formula  system  theory  remark  energy difference from the polar Pca2_1 film, E − E_film(Pca2_1) [meV per formula unit]
tetragonal P42/nmc Hf₀.₅Zr₀.₅O₂ with Sc substituting 6.25% of the cation sites and charge-compensating vacancies on 1.56% of the O sites  coherent with the (111) plane of the polar phase at -1% biaxial strain, in its own most stable orientation, one SQS supercell (Hf₁₅Zr₁₅Sc₂O₆₃)  HSE06 on r²SCAN+rVV10 geometries  the same calculation in r2SCAN+rVV10 missed its lab check  29.2
monoclinic HfO₂, space group P21/c  on a (101) polar-phase template at 0% epitaxial strain, each phase in its own minimum-energy orientation  DFT-LDA  not checked against measurements; the monoclinic phase is strongly distorted  97.2
tetragonal P42/nmc HfO₂ with Ba substituting 3.12% of the cation sites and charge-compensating vacancies on 1.56% of the O sites  coherent with the (111) plane of the polar phase at +1% biaxial strain, in its own most stable orientation, one SQS supercell (Hf₃₁BaO₆₃)  DFT (PBEsol)  the same calculation in r2SCAN+rVV10 missed its lab check; the tetragonal cell is distorted, and is tetragonal only on average  41.2
polar orthorhombic (Pca21) Hf0.5Zr0.5O2 with Ce on 6.25% of the cation sites  clamped to the polar phase's (111) plane at -1% biaxial strain, in its own lowest orientation, one quasi-random Hf15Zr15Ce2O64 cell  DFT (PBEsol)  not checked against measurements  0.0
polar orthorhombic (Pca21) HfO2 with Ce on 6.25% of the cation sites  clamped to the polar phase's (001) plane at +2% biaxial strain, in its own lowest orientation, one quasi-random Hf30Ce2O64 cell  DFT-LDA  not checked against measurements  -11.4
vacancy-compensated Ca-doped ZrO₂ (monoclinic, P21/c) with 3.12% Ca on cation sites and 1.56% vacancies on O sites  coherent with the (001) plane of the polar phase at -1% biaxial strain, in its own most stable orientation, one SQS supercell (Zr₃₁CaO₆₃)  DFT (r2SCAN)  not checked against measurements  -34.4
vacancy-compensated Sr-doped HfO₂ (monoclinic, P21/c) with 3.12% Sr on cation sites and 1.56% vacancies on O sites  coherent with the (111) plane of the polar phase at +2% biaxial strain, in its own most stable orientation, one SQS supercell (Hf₃₁SrO₆₃)  DFT (PBEsol)  not checked against measurements  -13.7
polar orthorhombic (Pca21) Hf₀.₅Zr₀.₅O₂ with La on 6.25% of the cation sites and compensating vacancies on 1.56% of the O sites  coherent with the (111) plane of the polar phase at -1% biaxial strain, in its own most stable orientation, one SQS supercell (Hf₁₅Zr₁₅La₂O₆₃)  DFT (PBEsol)  not checked against measurements  0.0
antipolar orthorhombic (Pbca) Hf₀.₅Zr₀.₅O₂ doped with 6.25 cat.% Si  coherent with the (111) plane of the polar phase at -1% biaxial strain, in its own most stable orientation, one SQS supercell (Hf₁₅Zr₁₅Si₂O₆₄)  r²SCAN+rVV10  not checked against measurements  11.0
antipolar orthorhombic (Pbca) ZrO2 with Y on 6.25% of the cation sites and compensating vacancies on 1.56% of the O sites  clamped to the polar phase's (111) plane at 0% biaxial strain, in its own lowest orientation, one quasi-random Zr30Y2O63 cell  r²SCAN+rVV10  not checked against measurements  -8.7
tetragonal P42/nmc Hf₀.₅Zr₀.₅O₂ with Y substituting 6.25% of the cation sites and charge-compensating vacancies on 1.56% of the O sites  coherent with the (001) plane of the polar phase at +3% biaxial strain, in its own most stable orientation, one SQS supercell (Hf₁₅Zr₁₅Y₂O₆₃)  DFT-LDA  the same calculation in r2SCAN+rVV10 missed its lab check; the tetragonal cell is distorted, and is tetragonal only on average  6.0
antipolar orthorhombic (Pbca) Hf₀.₅Zr₀.₅O₂ doped with 6.25 cat.% Ga, charge-compensated by oxygen vacancies on 1.56% of the O sites  coherent with the (001) plane of the polar phase at +2% biaxial strain, in its own most stable orientation, one SQS supercell (Hf₁₅Zr₁₅Ga₂O₆₃)  DFT-LDA  not checked against measurements  -11.5
polar orthorhombic Hf₀.₅Zr₀.₅O₂ (space group 29) with a cation-site Ge fraction of 6.25%  coherent with the (001) plane of the polar phase at 0% biaxial strain, in its own most stable orientation, one SQS supercell (Hf₁₅Zr₁₅Ge₂O₆₄)  r²SCAN+rVV10  not checked against measurements  0.0
tetragonal P42/nmc Hf₀.₅Zr₀.₅O₂ with Ca substituting 3.12% of the cation sites and charge-compensating vacancies on 1.56% of the O sites  coherent with the (111) plane of the polar phase at +1% biaxial strain, in its own most stable orientation, one SQS supercell (Zr₁₆Hf₁₅CaO₆₃)  DFT (PBEsol)  the same calculation in r2SCAN+rVV10 missed its lab check  28.7
antipolar orthorhombic (Pbca) ZrO₂ doped with 6.25 cat.% Sc, charge-compensated by oxygen vacancies on 1.56% of the O sites  coherent with the (001) plane of the polar phase at +1% biaxial strain, in its own most stable orientation, one SQS supercell (Zr₃₀Sc₂O₆₃)  DFT (r2SCAN)  not checked against measurements  -9.2
non-polar Pbcn phase of HfO₂ with 6.25% of the cations replaced by Al and 1.56% of the O sites vacant for charge compensation  coherent with the (001) plane of the polar phase at -3% biaxial strain, in its own most stable orientation, one SQS supercell (Hf₃₀Al₂O₆₃)  r²SCAN+rVV10  not checked against measurements  -14.1
antipolar orthorhombic (Pbca) HfO₂ doped with 3.12 cat.% Mg, charge-compensated by oxygen vacancies on 1.56% of the O sites  coherent with the (111) plane of the polar phase at -1% biaxial strain, in its own most stable orientation, one SQS supercell (Hf₃₁MgO₆₃)  r²SCAN+rVV10  not checked against measurements  -19.5
monoclinic HfO₂ (P21/c) alloyed with Ti at 6.25% of the metal sites  coherent with the (111) plane of the polar phase at -1% biaxial strain, in its own most stable orientation, one SQS supercell (Hf₃₀Ti₂O₆₄)  r²SCAN+rVV10  not checked against measurements; the monoclinic phase is strongly distorted  16.6
polar orthorhombic (Pca21) ZrO2  clamped to the polar phase's (111) plane at 0% biaxial strain, in its own lowest orientation  HSE06 on r²SCAN+rVV10 geometries  not checked against measurements  0.0
monoclinic ZrO₂ (P21/c) alloyed with Ce at 6.25% of the metal sites  coherent with the (111) plane of the polar phase at +3% biaxial strain, in its own most stable orientation, one SQS supercell (Zr₃₀Ce₂O₆₄)  DFT-LDA  not checked against measurements  -40.2
polar orthorhombic Hf₀.₅Zr₀.₅O₂ (space group 29) with a cation-site Ti fraction of 6.25%  coherent with the (111) plane of the polar phase at +3% biaxial strain, in its own most stable orientation, one SQS supercell (Hf₁₅Zr₁₅Ti₂O₆₄)  HSE06 on r²SCAN+rVV10 geometries  not checked against measurements  0.0
vacancy-compensated Gd-doped ZrO₂ (monoclinic, P21/c) with 6.25% Gd on cation sites and 1.56% vacancies on O sites  coherent with the (111) plane of the polar phase at +2% biaxial strain, in its own most stable orientation, one SQS supercell (Zr₃₀Gd₂O₆₃)  DFT-LDA  not checked against measurements  -1.3
polar orthorhombic (Pca21) HfO₂ with Ca on 3.12% of the cation sites and compensating vacancies on 1.56% of the O sites  coherent with the (111) plane of the polar phase at +1% biaxial strain, in its own most stable orientation, one SQS supercell (Hf₃₁CaO₆₃)  DFT (r2SCAN)  not checked against measurements  0.0
tetragonal (P42/nmc) Hf0.5Zr0.5O2 with Gd on 6.25% of the cation sites and compensating vacancies on 1.56% of the O sites  clamped to the polar phase's (001) plane at -3% biaxial strain, in its own lowest orientation, one quasi-random Hf15Zr15Gd2O63 cell  DFT (r2SCAN)  the same calculation in r2SCAN+rVV10 missed its lab check  -9.4
monoclinic ZrO₂ (P21/c) alloyed with Ti at 6.25% of the metal sites  coherent with the (111) plane of the polar phase at 0% biaxial strain, in its own most stable orientation, one SQS supercell (Zr₃₀Ti₂O₆₄)  DFT (PBEsol)  not checked against measurements; the monoclinic phase is strongly distorted  21.3
antipolar orthorhombic (Pbca) HfO₂ doped with 6.25 cat.% Si  coherent with the (111) plane of the polar phase at 0% biaxial strain, in its own most stable orientation, one SQS supercell (Hf₃₀Si₂O₆₄)  DFT (PBEsol)  not checked against measurements  18.0
monoclinic (P21/c) Hf0.5Zr0.5O2  clamped to the polar phase's (111) plane at -2% biaxial strain, in its own lowest orientation, one quasi-random Hf16Zr16O64 cell  HSE06 on r²SCAN+rVV10 geometries  not checked against measurements; the monoclinic phase is strongly distorted  -21.0
antipolar orthorhombic (Pbca) ZrO₂ doped with 6.25 cat.% Ge  coherent with the (001) plane of the polar phase at +1% biaxial strain, in its own most stable orientation, one SQS supercell (Zr₃₀Ge₂O₆₄)  HSE06 on r²SCAN+rVV10 geometries  not checked against measurements  46.4
monoclinic (P21/c) Hf0.5Zr0.5O2 with Al on 6.25% of the cation sites and compensating vacancies on 1.56% of the O sites  clamped to the polar phase's (001) plane at 0% biaxial strain, in its own lowest orientation, one quasi-random Hf15Zr15Al2O63 cell  DFT (r2SCAN)  not checked against measurements  -36.6